First-principles data

## NaBiHf2O6 (space group R3)
DFT (r2SCAN) results
density: 8.485 g/cm³
mean distance to the nearest neighbour: 2.110 Å
lattice constant a: 5.699 Å
lattice constant c: 14.30 Å
mean distance from the Hf site to its first shell of neighbours: 2.066 Å

## Sr2HfSnO6 (space group Fm-3m)
HSE06@PBE results
theoretical band gap: 5.9 eV

## Ta3VO10 (space group Pm), (001) in-plane biaxial strain of +1.2%
PET-OMat-S (machine-learned potential) results
energy relative to the unstrained cell: 2.774 meV/atom
mean in-plane stress, positive in tension: 2.622 GPa

## RhNiCuAl3 (space group Cmcm)
SevenNet-0 (machine-learned potential) results
remark: doubtful: it relaxed to a cell whose proportions differ from the given one's by over 8%
volume: 13 Å³ per atom

## GeSc2S2Te2, two-dimensional crystal, in-plane ε_xx = ε_yy = -1%
DFT (PBEsol) results
remark: doubtful
work function: 5.5 eV

## BaPbHf2O6 (space group P4/mmm), -4.5% biaxial (001) strain at constant perpendicular cell length
DFT (PBEsol) results
mean in-plane stress, positive in tension: -26.47 GPa

## SnHfO2S (space group P4/mmm)
DFT (r2SCAN) results
formation energy: -2.1 eV per atom

## ordered Hf0.25Zr0.75C (space group Pm-3m)
PW91 results
density of states within about 0.2 eV of the Fermi level: 0.131 states/eV per atom